Crystal; Space group; System; Theory; Remark; Result
(010)-oriented RuHfSi surface; Pnma, no. 62; 4.0 Å film; r2SCAN meta-GGA; -; work function Φ 4.39 eV
SnGe3; Pmm2; (110) surface, 10.6 Å film, hydrogen-capped; PET-OMat-S (machine-learned potential); -; excess energy per unit surface area vs. the bulk and free H2 molecules 0.384 J/m2
Sc2AlSi2; Immm; neutral Al vacancy, 40-atom cell; optB88-vdW; -; electronic density of states near the Fermi level (within about 0.4 eV) 0.522 states/eV per atom
Zn6Mg2CaSr7; Fmm2, no. 42; -; MACE-MPA-0 (machine-learned potential); -; volume 31.1 Å³ per atom
Lu4B3C4; P2/m; neutral C vacancy (site 1 of 2), 44-atom cell; HSE06 hybrid DFT; -; electronic density of states near the Fermi level (within about 0.4 eV) 0.163 states/eV per atom
(11-20)-oriented NbLaSi3 surface; P63/mmc, no. 194; 6.2 Å film; DFT (PBEsol); -; theoretical VBM–CBM gap 0.00 eV
stannite-type HgCu2SiTe4; -; Bi_Hg center, 1 in 5; DFT-LDA; doubtful: it includes the strain energy of another functional's geometry; substitutional energy 1.25 eV
(010)-oriented SnPbSSe surface; P21/m, no. 11; 4.2 Å film; TPSS; doubtful: it includes the strain energy of another functional's geometry; E_surf 0.15 J/m2
Fe2HfSr3O9; P-3m1, no. 164; -; HSE06 hybrid DFT; -; total magnetic moment per atom 0.53 Bohr magnetons per atom
Ga6RhY2; P-3, no. 147; neutral V_Y center, 27-atom cell, from the pure elements; DFT (PBEsol); -; formation enthalpy 2.98 eV
TaS2; R-3m; Nb substituting for Ta, 1 in 8; HSE06+D3(BJ); -; electronic density of states near the Fermi level (within about 0.4 eV) 0.353 states/eV per atom
ScGeBiTe4; R3m, no. 160; two-dimensional structure, 1 layer; optB88-vdW; -; theoretical direct gap E_g,dir 0.991 eV